First-principles data

perovskite GdScO3, (111) film at 0% biaxial strain, space group P21/c, pseudocubic axes a ≤ b ≤ c | PBEsol on r²SCAN+rVV10 geometries (remark: not checked against measurements; functionals give different space groups) | mean Born effective charge Z*aa of Gd 3.53 e | ⟨Z*bb⟩ of Gd 4.05 e | ⟨Z*cc⟩ of Gd 4.05 e | mean Born effective charge Z*aa of Sc 3.94 e | ⟨Z*bb⟩ of Sc 4.08 e | ⟨Z*cc⟩ of Sc 4.08 e